Calculated properties

reaction Al(hfac)(CH3)* → Al(CH3)* + hfac* on Ru(0001), hfac: hexafluoroacetylacetonate; r2SCAN+rVV10//rev-vdW-DF2 (remark: this method puts whole depositions too far uphill); reaction energy (each species adsorbed separately) 1.08 eV
amorphous TiO2 with 4.1 OH/nm², reaction O-[C3H9Si]* + Hf(NMe2)4 → O-Hf(NMe2)3* + [C3H9Si]NMe2 (Hf(NMe2)4 = tetrakis(dimethylamido)hafnium) at a full inhibitor layer of (dimethylamino)trimethylsilane (bound by SiMe3(NMe2) + H* → SiC3H9* + C2H7N; 3.4 per nm²), less one molecule per cell,, slab cell with a surface area of 1.46 nm²; HSE06-D3(BJ)//r2SCAN+rVV10 (remark: not checked against measurements; one patch of a glass that a learned potential made); reaction energy (from the separated reactants to the adsorbed products) -0.43 eV; reaction energy (from the separated reactants to the separated products) -0.49 eV
*WO2Cl2 → *WOCl2 + *O on t-WSi2(112) (tetragonal phase, Si-terminated); optB88-vdW//rev-vdW-DF2 (remark: this method puts whole depositions too far uphill; the surface itself rearranges); reaction energy (each species adsorbed separately) 0.29 eV
bare Cu(111), reaction RuO4 → RuO4* (between the inhibitors) at a full inhibitor layer of 1,2,4-triazole (bound by triazole → C2H2N3* + ½ H2; 5.4 per nm²), 1.48 nm² cell; rev-vdW-DF2//r2SCAN+rVV10 (remark: not checked against measurements; a structure isn't fully relaxed; the inhibitors move aside, over an unknown barrier); reaction energy (from the separated reactants to the adsorbed products) -1.20 eV